## In3Se [R-3m, #166]
r2SCAN+rVV10 results
density: 6.73 g/cm³
energy above competing phases: 50 meV/atom
cohesive energy: 2.94 eV/atom
states at Fermi level: 0.35 per eV per atom

## K2Th2O5 [C2/m]
r²SCAN results
density: 5.74 g/cm³
energy above competing phases: 108 meV/atom
cohesive energy: 6.25 eV/atom

## K3Na9BiNb3O16 [R3m]
r²SCAN results
density: 4.00 g/cm³
energy above competing phases: 58 meV/atom
cohesive energy: 4.62 eV/atom

## TiNbAl2 [Cmmm]
r²SCAN results
density: 4.94 g/cm³
energy above competing phases: 24 meV/atom
cohesive energy: 4.99 eV/atom
states at Fermi level: 0.60 per eV per atom

## Lu3Ga2Al3O12 [Ia-3d, #230]
r²SCAN results
density: 7.13 g/cm³
energy above competing phases: 14 meV/atom
cohesive energy: 6.39 eV/atom

## lead hafnate [Pnma, #62]
r²SCAN results
density: 9.62 g/cm³
energy above competing phases: 112 meV/atom
cohesive energy: 6.21 eV/atom

## CoTi2Ta3O12 [Cmm2, #35]
r²SCAN results
density: 7.33 g/cm³
cohesive energy: 6.95 eV/atom

## Ru3Ge [P4/mmm, #123]
r²SCAN results
density: 11.49 g/cm³
energy above competing phases: 174 meV/atom
cohesive energy: 5.64 eV/atom
states at Fermi level: 0.64 per eV per atom

## Cu3Cd2Zn2Al3Te8Se2 [C2, #5]
r²SCAN results
density: 5.38 g/cm³
energy above competing phases: 31 meV/atom
cohesive energy: 3.05 eV/atom

## Na3Bi2O6 [P2/c]
r²SCAN results
density: 6.04 g/cm³
cohesive energy: 3.64 eV/atom

## Bi3GeVMoO12 [P21/m, #11]
r²SCAN results
density: 6.15 g/cm³
energy above competing phases: 39 meV/atom
cohesive energy: 4.90 eV/atom

## W23Re3GeAs [P4mm, #99]
r²SCAN results
density: 18.62 g/cm³
cohesive energy: 7.55 eV/atom
states at Fermi level: 0.532 per eV per atom